DFT results

Q: What does HISS give for an O vacancy–NH complex near the amorphous SiO2/amorphous InGaZnO4 interface (model 2) (depth in a-SiO2 = 0.4 Å, relative to interface 1) (remark: one site in one model; shallow levels aren't counted)?
A: The stable charge state across the a-InGaZnO4 band gap is 0.00 e.